Task: estimate the DFT-PBEsol result for V₃Se₃S (Cm) (remark: doubtful: it relaxed to a cell whose proportions differ from the given one's by over 8%).
Answer: enthalpy of formation -0.88 eV atom⁻¹

Task: estimate the HSEsol+SOC result for a (001) film of Y2PtSi (about 7 Å thick (on the ordered crystal's own axes), with La for the outermost Y).
Answer: calculated Eg 0.00 eV